Computed values

At the GFN1-xTB (tight binding) level, Ga$_{2}$Al$_{5}$As$_{7}$ [C2] (ordering with C2 symmetry, 43% of pairs unlike) shows an atomic volume of 22 Å^3/atom.

According to DFT (PBEsol), Na3As-type Na$_{3}$Sb ((11$\bar{2}$0)-plane biaxial strain: +1.2%) has an a-axis length of 5.345 Å, a c lattice constant of 9.543 Å, a crystal density of 2.707 g/cc, a mean NN distance of 3.120 Å, a shortest bond length from Na to its first coordination sphere of 3.066 Å and a d$_{max}$ from Na to its first coordination shell of 3.508 Å. Experimentally, unstrained Na3Sb (hP8, P63/mmc) has a = 5.37 Å. Experimentally, unstrained Na3Sb (hexagonal, P63/mmc) has a density of 2.67 g/cm³ (calculated from crystal structure).

At the DFT-LDA level, Cd$_{3}$In$_{2}$GeO$_{8}$ [Cm] (-3% uniaxial strain parallel to [100]) shows a d$_{max}$ from O to its first coordination shell of 2.218 Å and a strain averaged over the two transverse directions of 1.224 %.

At the DFT (PBEsol) level, AlScO$_{3}$ [P3m1] shows a heat of formation of -3.2 eV atom⁻¹.